DFT results

Calculations on the gas-phase reaction InCp → In + Cp with ωB97M(2)//PBE0-D3(BJ) (remark: not checked against measurements; spin-orbit coupling is treated only roughly) yield a bond dissociation enthalpy, ΔH_298 of 322.3 kJ/mol.

With HSE06 hybrid DFT, we obtain for a Ti<sub>i</sub> center in 4H-CSi (P6<sub>3</sub>mc, #186) (4H polytype, charge 0, spin 1, about Cs symmetry, nucleus: C with 4 Si at 1.88 to 1.89 Å, 4.99 Å from the atom with the most spin, mean of 2 alike) (remark: the ground state is unsure) a ¹³C hyperfine A-tensor eigenvalue closest to zero of 6.83 MHz, a ¹³C hyperfine principal value A<sub>2</sub> (intermediate in magnitude) of 6.89 MHz, a ¹³C hyperfine principal value A<sub>zz</sub> (largest in magnitude) of 7.85 MHz and a core-polarization contribution to the ¹³C isotropic hyperfine coupling constant of -0.09 MHz.

With r2SCAN on r2SCAN+rVV10 geometries, we obtain for intact adsorbed SiMe3Cl on pristine monoclinic HfO<sub>2</sub>(-111) (θ = 0.76 nm⁻²) (remark: at best metastable, as a reacted form is lower) a vacuum-level shift upon adsorption (vs. the adsorbate-free surface) of -0.85 eV.

Calculations on the reaction H2(g) + Cl* → H* + HCl(g) (exchange with a surface group; the two bonds swap partners) at a surface Si atom on chlorine-terminated Si(001)-2×1 surface (periodic surface cell, 2.36 nm²) with r2SCAN+rVV10 (remark: not checked against measurements) yield a ΔE<sub>ads</sub> before reaction (negative if bound) of -0.03 eV, an energy change on going from the separated reactants to the separated products of 0.78 eV, a ΔE<sub>rxn</sub> from the separated reactants to the adsorbed products, prior to desorption of 0.64 eV and an energy cost of desorbing the gaseous product from the surface of 0.14 eV.